Simulation summary

NbAs (P-6m2, no. 187)
functional: r2SCAN+rVV10
density: 7.98 g/cm³
energy above competing phases: 6 meV/atom
cohesive energy: 5.73 eV/atom
states at Fermi level: 0.17 per eV per atom
experiment: NbAs (tetragonal, I41md): density = 7.93 g/cm³

Zn2P2S6 (C2/m, no. 12)
functional: hybrid DFT (HSE06)
computed least direct gap: 3.50 eV

silicon-doped AlGaN alloy (30% Al, doping level 10^19.45 cm^-3, growth conditions T = 1150 °C and Δμ(N) = −1 eV)
functional: r2SCAN (Freysoldt)
log10 of the free electrons per cm³: 19.45
supersaturation of the donor: 0.220 eV

RbPd2S2(1 0 3) slab (I4/mmm, no. 139)
functional: DFT (r2SCAN)
surface energy: 0.1 J/m2

Br–Si–NH–Si–F dimer under +2% strain
functional: DFT (PBE)
strain and crowding energy: 0.13 eV per dimer
ionisation energy: 5.08 eV

ThCu2 (P6/mmm, no. 191)
functional: DFT (PBE)
energy of formation: -0.2 eV/atom

Si: the Si(001) surface with 2 Ge and 3 H added, structure 4d82d3
functional: PBEsol
energy from the start: -0.87 eV

AcCoSb2 (P4/nmm, no. 129)
functional: DFT (r2SCAN)
energy of formation: -0.7 eV/atom

Sc2O2S (P-3m1, no. 164)
functional: r2SCAN+rVV10
net moment: 0.0 μB/atom

α-Sn (Fd-3m), (211) surface
functional: DFT (PBE)
surface energy: 0.6 J/m2
experiment: Sn (I41/amd): mean surface energy = 0.685 J/m² (in Sn vapour, wire stretching)

CsAlSiO4 (P31c), gap: HSE06, wavelength: 589, thickness: 500
functional: r2SCAN with independent particles and HSE06's gap, at long wavelengths
long-wave refractive index by independent particles: 1.58
long-wave birefringence by independent particles: 0.010
experiment: CsAlSiO4 (phase not stated): refractive index = 1.574 (at 589 nm)

Pt/Rh(111) at +2% strain
functional: RPBE with the computational hydrogen electrode
overpotential of oxygen reduction: 0.423 V